Simulation summary

Formula & Space group & Case & Theory & Remark & Magnetic moment [μB/atom] & lab value \\
\hline
CoFe$_3$ & R$\bar{3}$m, no. 166 & - & PBEsol & - & 2.25 & CoFe3 (phase not stated): saturation moment per atom = 2.5 μB (approximate peak value of Fe-Co alloys near this composition) \\
NpPt & Cmcm, no. 63 & under biaxial strain of +3% in the (001) plane, other dimensions fixed & optB88-vdW & - & 1.98 & - \\
Mn$_3$GeSn$_2$ & P6/mmm, no. 191 & ↑↓↑↓ spin stacking of (0001) planes & LDA & - & 0.00 & - \\
V5CrFe4 & P4/mmm & - & rVV10 & doubtful & 0.23 & - \\
Fe$_3$Pt$_4$Cu & P4/mmm, no. 123 & - & r²SCAN & - & 1.36 & - \\
LiFeSe2 & R-3m & - & PBEsol & - & 0.25 & - \\
ZrIrCo$_4$ & F$\bar{4}$3m, no. 216 & uniaxially strained by +1.5% along [001], zero transverse strain & r²SCAN & - & 1.21 & - \\
CrAu5As & P4/mmm & - & OFR2 & not the ground state & 0.60 & - \\